First-principles data

compound; case; theory; remark; result
amorphous Al2O3 with 7.2 OH per nm²; reaction OH* + AcOH → OAc* + H2O (AcOH = acetic acid), 1.11 nm² cell; r2SCAN+rVV10; "this method missed its lab check on barriers; one patch of a glass that a learned potential made; the slab has a lower form"; ΔE‡ relative to the separated reactants -0.90 eV
amorphous Si3N4; reaction Si-N + H2 → Si-H + H-N of one molecule with one Si-N bond, at one 1.75 Å bond picked as typical, with the attacked Si bonded to 4 N, and the leaving N to 3 Si at angles of 113° and 123° to the bond; r2SCAN+rVV10; "barely checked against measurements; a learned potential made the glass; probably about 0.2 eV too low, to judge by coupled cluster on molecules; the attacked bond doesn't fully break"; "ΔE‡ (relative to the separated gas molecule and glass) 2.42 eV; activation energy E_a from the lowest-energy pre-reaction state at the bond 1.46 eV"
amorphous SiO2 with 4.1 OH/nm²; "reaction O-H* + MoCl5 → O-MoCl4* + HCl at a full inhibitor layer of pivalic acid (bound by tBuCOOH + OH* → C5H9O2* + H2O; 2.8 per nm²), less one molecule per cell,, 1.45 nm² surface unit cell"; HSE06-D3(BJ)//r2SCAN+rVV10; "not checked against measurements; one patch of a glass that a learned potential made; the slab has a lower form"; "ΔE‡ relative to the separated reactants 0.01 eV; barrier height measured from the adsorbed state 1.13 eV; ΔE_TS, inhibited minus uninhibited surface, each at its best site 0.52 eV; energy of the adsorbed products relative to the separated reactants -0.46 eV; E(separated products) − E(separated reactants) -0.23 eV"
clean Ru(0001) surface; "reaction HfCpCl3 → Hf(C5H5)Cl2* + Cl* (HfCpCl3 = trichloro(cyclopentadienyl)hafnium) at a full inhibitor layer of butanethiol (bound by BuSH → C4H9S* + ½ H2; 5.7 per nm²), less one molecule per cell,, 1.57 nm² surface unit cell"; r2SCAN+rVV10; "not checked against measurements; the inhibitors move aside, over an unknown barrier; the top may be a constrained point on the way into the layer"; "ΔE‡ relative to the separated reactants 0.64 eV; ΔE_TS, inhibited minus uninhibited surface, each at its best site 3.52 eV"
clean W(110) surface; "reaction [C2H5S]* + HfCp(NMe2)3 → NMe2* + [C2H5S]Hf(C5H5)(NMe2)2 (HfCp(NMe2)3 = (cyclopentadienyl)tris(dimethylamido)hafnium) at a full inhibitor layer of diethyl sulfide (bound by Et2S → C2H5S* + C2H5*; 2.7 per nm²), 1.48 nm² surface unit cell"; optB88-vdW//r2SCAN+rVV10; "not checked against measurements; from a constrained structure, not a true saddle"; "ΔE‡ relative to the separated reactants 2.00 eV; barrier height measured from the adsorbed state 2.93 eV"
amorphous HfO2 with 6.7 OH per nm²; "reaction Ru(tmm)(CO)3 → Ru(tmm)(CO)2* + CO (Ru(tmm)(CO)3 = tricarbonyl(trimethylenemethane)ruthenium) at a full inhibitor layer of butanethiol (bound by BuSH + OH* → C4H9S* + H2O; 3.3 per nm²), 1.19 nm² cell"; ωB97M-V//r2SCAN+rVV10; "not checked against measurements; a structure isn't fully relaxed; from a constrained structure, not a true saddle; one patch of a glass that a learned potential made"; "ΔE‡ relative to the separated reactants 2.99 eV; barrier height measured from the adsorbed state 3.78 eV; ΔE_TS, inhibited minus uninhibited surface, each at its best site 2.28 eV"
clean Cu(111) surface; "reaction Hf(NMe2)4 → C8H23HfN4* + H* (by C-H scission; Hf(NMe2)4 = tetrakis(dimethylamido)hafnium) at a full inhibitor layer of diethyl sulfide (bound by Et2S → C4H9S* + ½ H2; 2.7 per nm²), less one molecule per cell,, 1.48 nm² surface unit cell"; optB88-vdW//r2SCAN+rVV10; not checked against measurements; "ΔE‡ relative to the separated reactants 0.00 eV; barrier height measured from the adsorbed state 1.19 eV; energy of the adsorbed products relative to the separated reactants -0.48 eV"
hydroxylated m-ZrO2(-111) surface (4.5 bridging OH/nm²); "reaction O-H* + MoCl5 → O-MoCl4* + HCl at a full inhibitor layer of butanethiol (bound by BuSH + OH* → C4H9S* + H2O; 3.0 per nm²), less one molecule per cell,, 1.33 nm² surface unit cell"; optB88-vdW//r2SCAN+rVV10; "not checked against measurements; from a constrained structure, not a true saddle; the true top may be higher"; "ΔE‡ relative to the separated reactants -0.69 eV; barrier height measured from the adsorbed state 1.62 eV; ΔE_TS, inhibited minus uninhibited surface, each at its best site 1.19 eV"
clean Mo(110) surface; "reaction Ru(tmm)(CO)3 → Ru(tmm)(CO)2* + CO* (Ru(tmm)(CO)3 = tricarbonyl(trimethylenemethane)ruthenium) at a full inhibitor layer of 3-hexyne (bound by hexyne → C6H9* + ½ H2; 3.3 per nm²), 1.54 nm² surface unit cell"; optB88-vdW//r2SCAN+rVV10; "not checked against measurements; from a constrained structure, not a true saddle"; "ΔE‡ relative to the separated reactants 1.34 eV; barrier height measured from the adsorbed state 1.96 eV; ΔE_TS, inhibited minus uninhibited surface, each at its best site 5.84 eV"
SiOCN (amorphous, 11 at% H, model formula Si40O40N18C10H14); reaction Si-C + H2 → Si-H + H-C of one molecule with one Si-C bond, at one 1.83 Å bond picked as typical, with the attacked Si bonded to 1 O, 1 N and 2 C, and the leaving C to 4 Si at angles of 105°, 107° and 117° to the bond; r2SCAN on r2SCAN+rVV10 geometries; "barely checked against measurements; the glass is a bond-switching model; other bonds change too; probably about 0.2 eV too low, to judge by coupled cluster on molecules"; "ΔE‡ (relative to the separated gas molecule and glass) 3.23 eV; activation energy E_a from the lowest-energy pre-reaction state at the bond 3.28 eV"
amorphous Si42C10O64 cell representing H-free SiOC with 9 at.% C; reaction Si-O + HF → Si-F + H-O of one molecule with one Si-O bond, lowest value found among bonds of this type; r2SCAN on r2SCAN+rVV10 geometries; "barely checked against measurements; the glass is a bond-switching model; probably about 0.2 eV too low, to judge by coupled cluster on molecules"; ΔE‡ (relative to the separated gas molecule and glass) 0.10 eV